{"compound": "Ta₃W₄Mo", "space_group": "P4/mmm", "system": "(110) surface plane, 9.0 Å thick layer", "method": "HSE06", "remark": "doubtful", "density of states within about 0.2 eV of the Fermi level [states/eV per atom]": 0.482}
{"compound": "Co₅BSi₂", "space_group": "I4/mcm", "system": "(101) surface plane, 5.8 Å thick layer", "method": "r2SCAN", "density of states within about 0.2 eV of the Fermi level [states/eV per atom]": 0.426, "spin polarisation near the Fermi level [%]": -7.43, "largest spin moment on one atom [μB]": 1.608}
{"compound": "PdTaF₆", "space_group": "C2/m", "system": "free-standing 2D crystal, 1L", "method": "vdW-DF3-opt2", "density of states within about 0.2 eV of the Fermi level [states/eV per atom]": 0.603}
{"compound": "Cu₈Sn", "space_group": "I4/mmm", "method": "WC", "remark": "doubtful", "density of states within about 0.2 eV of the Fermi level [states/eV per atom]": 0.263}
{"compound": "Ni₂AuIn₄", "system": "film, in (101̄1) orientation,, film thickness ~7 Å, plane indexed on the ordered lattice, Bi replacing the outermost In atoms", "method": "r2SCAN", "density of states within about 0.2 eV of the Fermi level [states/eV per atom]": 0.520}
{"compound": "Mg₄Rh₅Ge", "space_group": "P4/mmm", "system": "(110) surface plane, 8.6 Å thick layer", "method": "r2SCAN", "density of states within about 0.2 eV of the Fermi level [states/eV per atom]": 0.655}
{"compound": "Sr₂Pt₄Si₃", "space_group": "I4̄m2", "method": "WC", "density of states within about 0.2 eV of the Fermi level [states/eV per atom]": 0.607}
{"compound": "Ir2Ni", "space_group": "I4/mmm", "system": "(101) surface, 10.4 Å film", "method": "vdW-DF-cx", "density of states within about 0.2 eV of the Fermi level [states/eV per atom]": 1.404}
{"compound": "CoPt2Ni", "space_group": "I4/mmm", "method": "r²SCAN+rVV10", "density of states within about 0.2 eV of the Fermi level [states/eV per atom]": 0.900, "mean Fermi velocity [10⁵ m/s]": 3.482, "spin polarisation near the Fermi level [%]": -65.54, "largest spin moment on one atom [μB]": 2.202}
{"compound": "WRu₃", "space_group": "I4/mmm", "system": "(100) surface plane, 9.5 Å thick layer", "method": "optB88-vdW", "density of states within about 0.2 eV of the Fermi level [states/eV per atom]": 1.067}
{"compound": "WB₂", "space_group": "R3̄m", "system": "(112̄0) surface plane, 7.5 Å thick layer", "method": "HSE06", "density of states within about 0.2 eV of the Fermi level [states/eV per atom]": 0.359}
{"compound": "Sn₂GeSi", "space_group": "P3̄m1", "system": "(101̄0) surface plane, slab thickness 14.6 Å, H-passivated", "method": "HSE06", "density of states within about 0.2 eV of the Fermi level [states/eV per atom]": 0.030}